Simulation summary

- IrCu (P3̄m1): r²SCAN (remark: doubtful: it includes the strain energy of another functional's geometry) E_f 0.11 eV atom⁻¹
- Zr₂HfCN₂ (I4mm): r²SCAN (remark: doubtful: it includes the strain energy of another functional's geometry) E_f -1.73 eV atom⁻¹
- AgCuIn2 (P-3m1): WC E_f 0.02 eV atom⁻¹
- Sn₃Ag (P6̄m2): PET-OMat-S (machine-learned potential) E_f 0.05 eV atom⁻¹